DFT results

Crystal  Symmetry  Functional  Result
CrMoO₆Sn  #102  r2SCAN+U  electron eff. mass (ab plane) 3.3 m_0; electron effective mass along [001] 21 m_0
Ba3SrOs2O9  P-3m1  r²SCAN  magnitude of the Os spin magnetic moment with spin-orbit coupling 1.11 Bohr magnetons